Simulation summary

amorphous InGaZnO4, O atom (of a hydroxyl; neighbours Zn at 1.99 Å (which has 5 O), Ga at 2.01 Å (5 O), Zn at 2.25 Å (4 O); H at 0.989 Å; 0.99 Å from the defect) at interstitial H (charge +1; as a hydroxyl; nearest metals Ga at 2.5 Å, Zn at 2.5 Å, Zn at 2.7 Å, Ga at 2.7 Å and Ga at 2.8 Å), spectrum broadened by 1 eV, photon energies calibrated using the experimental ZnO peak | LAK with a full core hole on r²SCAN geometries (remark: such values missed their lab check; a learned potential made the glass; includes a lasting rearrangement of the glass) | E_onset (O K-edge, σ = 0.25 Mb): 533.67 eV | absorption-weighted mean photon energy ⟨E⟩ at the O K edge from 528 to 548 eV: 539.70 eV | 1st peak energy in O K-XANES (of 2 peaks): 536.8 eV | O K-edge photoabsorption peak location (no. 2 of 2): 538.9 eV